With ωB97M-V//ωB97X-D3(BJ), we obtain for gaseous CoH(cod) (name: (1,5-cyclooctadiene)hydridocobalt) (remark: a ground state's spin is unsure) a Co 3d character of the orbital vacated on vertical ionization of 92 % and a hole-orbital RMS radius (vertical ionisation) of 0.9 Å.